Computed values

With rev-vdW-DF2, we obtain for Ir(hfac)(CO)2 adsorbed on Ir(111) precovered with 1.2 hfac per nm² (1.61 nm² cell, hfac: hexafluoroacetylacetonate) a longest C-F bond length within the adsorbate of 1.35 Å.